First-principles data

DFT-LDA run on VMo3S2Se6 in P3m1 finished: net moment = 0.04 μB/atom
DFT (PBEsol) run on half-Heusler TiNiGe in F-43m finished: theoretical smallest direct gap = 1.355 eV
DFT (PBEsol) run on Au2ZnSiTe4 in I-4 finished: volume = 28.6 Å³/atom
PET-MAD-S 1.6 (machine-learned potential) run on HgZn4STe4 in R3m, -0.5% uniaxial strain along [1-100] finished: lowest optical phonon at the zone centre (negative if imaginary) = 21.64 cm⁻¹
DFT (PBEsol) run on Be3HgS3Se in P3m1 finished: hole mass (harmonic mean over directions) = 0.608 m_e, shear modulus (Hill average) = 41.16 GPa, Young's modulus (Hill average) = 105.0 GPa, elastic constant C11 = 124.6 GPa, elastic constant C12 = 47.61 GPa
r2SCAN+D3(BJ)-ATM run on Na2PdPtP2S8 in Fmmm finished: static permittivity = 7.7
PET-MAD-S 1.6 (machine-learned potential) run on aluminium orthovanadate in C2/m finished: shear modulus (Hill average) = 82.74 GPa, Young's modulus (Hill average) = 212.2 GPa, Poisson's ratio (Hill average) = 0.282, longitudinal speed of sound in a polycrystal = 8.590 km/s, transverse speed of sound in a polycrystal = 4.733 km/s, elastic Debye temperature = 714.1 K
r2SCAN meta-GGA run on tantalum monophosphide in I41md, -3.6% uniaxial strain along [001], other dimensions held finished: lowest optical phonon at the zone centre (negative if imaginary) = 149.2 cm⁻¹
r2SCAN-L run on Ag2CuAl9 in P-3m1 (remark: doubtful) finished: density of states within about 0.4 eV of the Fermi level = 0.313 states/eV per atom
DFT-LDA run on PtAl3 in P63/mmc finished: density of states within about 0.2 eV of the Fermi level = 0.466 states/eV per atom
r2SCAN meta-GGA run on ZnGa4As4S in R3m (remark: without LO-TO splitting) finished: top optical phonon = 344 cm-1
r2SCAN+D3(BJ) run on Cu2TeBr6 in R-3 finished: mean electron mass = 0.62 m_e
SCAN0 run on In3AlP2Sb2 in Pmm2 finished: theoretical smallest direct gap = 1.564 eV
MACE-MPA-0+D3(BJ) (machine-learned potential) run on copper(II) metavanadate in P-1, +1% uniaxial strain along [001], other dimensions held (remark: without LO-TO splitting) finished: top optical phonon = 846 cm-1
DFT (PBEsol) run on Na3ZnF6 in R3, on the lattice of Na3HgF6 (remark: doubtful: the average over energy may be far from the value at the Fermi level itself, and can even change the other way) finished: density of states within about 0.2 eV of the Fermi level = 1.057 states/eV per atom
HSE06+D3 run on CBrN in Pmmn, at 6 GPa finished: theoretical band gap = 5.42 eV
r2SCAN meta-GGA run on Ba2AuAs in R3m finished: theoretical band gap = 0.86 eV
DFT (PBEsol) run on AlInSiS in Cc (remark: doubtful) finished: mean electronic relative permittivity = 11.10, long-wavelength refractive index (mean over directions) = 3.332
optPBE-vdW run on O1-NiO2 in P-3m1 finished: volume = 10.2 Å³/atom
r2SCAN meta-GGA run on ordered KNa0.5Li0.5Te0.25Se0.75 in Fmm2 finished: mean electron mass = 0.28 m_e
SevenNet-l3i5+D3(BJ) (machine-learned potential) run on CsAcSe2 in P63/mmc finished: volume = 36.8 Å³/atom
r2SCAN meta-GGA run on Ni2AgZn in P4/mmm, at 6 GPa (remark: doubtful: two programs disagree under PBEsol) finished: lattice constant a = 2.810 Å
DFT (PBEsol) run on Zn7S3Te4 in Imm2 (remark: without LO-TO splitting) finished: top optical phonon = 322 cm-1
PBE0-1/3 run on ordered Hf0.2Zr0.8Se2 in P-3m1, +3% uniaxial strain along [11-20] finished: theoretical smallest direct gap = 2.697 eV
B3LYP+SOC run on Rb2CdF2I2 in I4/mmm (remark: doubtful: it relaxed to a cell whose proportions differ from the given one's by over 8%) finished: theoretical band gap = 3.74 eV
HISS run on SrAgIn in C2/m finished: density of states within about 0.2 eV of the Fermi level = 0.409 states/eV per atom
r2SCAN meta-GGA run on AgHg2BS4 in I-4, on the lattice of AgHg2BSe4 finished: mean distance to the nearest neighbour = 2.266 Å, mean distance from the S site to its first shell of neighbours = 1.998 Å
r2SCAN meta-GGA run on ordered Hg0.25Cd0.75Se0.25Te0.75 in P3m1 finished: density = 6.159 g/cm³, mean distance to the nearest neighbour = 2.770 Å, lattice constant a = 4.566 Å, lattice constant c = 14.93 Å, mean distance from the Hg site to its 4 nearest neighbours = 2.828 Å
r2SCAN meta-GGA run on GaBAs2 in R3m, at 2.5 GPa finished: lattice constant a = 3.662 Å, lattice constant c = 18.28 Å, density = 5.407 g/cm³, mean distance to the nearest neighbour = 2.163 Å, shortest distance from B to its first shell of neighbours = 2.057 Å, longest distance from B to its first shell of neighbours = 2.209 Å
MACE-MPA-0 (machine-learned potential) run on Ta6PdSb in Pm-3 finished: longitudinal speed of sound in a polycrystal = 4.648 km/s, transverse speed of sound in a polycrystal = 2.223 km/s, elastic Debye temperature = 285.6 K
DFT (PBEsol) run on Si3O4 in Pbam finished: density of states within about 0.4 eV of the Fermi level = 0.086 states/eV per atom
DFT (PBEsol) run on B1 caesium iodide finished: bulk modulus = 10 GPa; vs lab value: CsI (Pm-3m): bulk modulus = 12.6 GPa (adiabatic)